the gas-phase reaction MoO2Br2 + SiH3NHSiH3 → MoO(N(SiH3)2)(OH)Br2, second reactant: a molecular model of an imide bridge; surface modeled: silicon nitride
functional: transition-state theory with Eckart tunneling on PBE0-D3(BJ)//ωB97X-D3(BJ)
remark: not checked against measurements
log₁₀ of the second-order rate constant (cm³ molecule⁻¹ s⁻¹) in the infinite-pressure limit at 100 °C: -27.9
log₁₀ of the second-order rate constant (cm³ molecule⁻¹ s⁻¹) in the infinite-pressure limit at 200 °C: -25.4
log₁₀ of the second-order rate constant (cm³ molecule⁻¹ s⁻¹) in the infinite-pressure limit at 300 °C: -23.8
log₁₀ of the second-order rate constant (cm³ molecule⁻¹ s⁻¹) in the infinite-pressure limit at 400 °C: -22.5

the gas-phase reaction MoOF4 + Si(NH2)4 → MoO(NHSi(NH2)3)F3 + HF, second reactant: a molecular model of an amino group; surface modeled: silicon nitride
functional: transition-state theory with Eckart tunneling on r2SCAN-D4//ωB97X-D3(BJ)
remark: not checked against measurements; part of the path wasn't followed, so the barrier may be higher
log₁₀ of the second-order rate constant (cm³ molecule⁻¹ s⁻¹) in the infinite-pressure limit at 100 °C: -16.4
log₁₀ of the second-order rate constant (cm³ molecule⁻¹ s⁻¹) in the infinite-pressure limit at 200 °C: -15.9
log₁₀ of the second-order rate constant (cm³ molecule⁻¹ s⁻¹) in the infinite-pressure limit at 300 °C: -15.6
log₁₀ of the second-order rate constant (cm³ molecule⁻¹ s⁻¹) in the infinite-pressure limit at 400 °C: -15.3

ligand-exchange pathway from RhCl₃ + BH₃ to RhHCl₂ + BH₂Cl in the gas phase
functional: transition-state theory with Eckart tunneling on CCSD(T)//ωB97X-D3(BJ)
remark: not checked against measurements; in ωB97M-V at 300 °C it's limited by collisions, so only an upper bound; a ground state's spin is unsure; part of the path wasn't followed, so the barrier may be higher; needs a change of spin, so may be far slower; overstated, as the saddle lies below the reactants; its basis overbinds saddles with such heavy atoms, so the barrier is probably too low
log10(k_∞/cm³ molecule⁻¹ s⁻¹) at 100 °C on the singlet surface: -9.2
log10(k_∞/cm³ molecule⁻¹ s⁻¹) at 200 °C on the singlet surface: -9.2
log10(k_∞/cm³ molecule⁻¹ s⁻¹) at 300 °C on the singlet surface: -9.1
log10(k_∞/cm³ molecule⁻¹ s⁻¹) at 400 °C on the singlet surface: -9.1

gas-phase reaction Al(CH3)3 + Si(OH)(NH2)3 → Al(OSi(NH2)3)(CH3)2 + CH4, second reactant: a molecular model of a silanol on nitride; surface modeled: silicon nitride
functional: transition-state theory with Eckart tunneling on ωB97M-V//ωB97X-D3(BJ)
remark: not checked against measurements; overstated, as the saddle lies below the reactants
log₁₀ of the second-order rate constant (cm³ molecule⁻¹ s⁻¹) in the infinite-pressure limit at 100 °C: -11.5
log₁₀ of the second-order rate constant (cm³ molecule⁻¹ s⁻¹) in the infinite-pressure limit at 200 °C: -12.3
log₁₀ of the second-order rate constant (cm³ molecule⁻¹ s⁻¹) in the infinite-pressure limit at 300 °C: -12.8
log₁₀ of the second-order rate constant (cm³ molecule⁻¹ s⁻¹) in the infinite-pressure limit at 400 °C: -13.2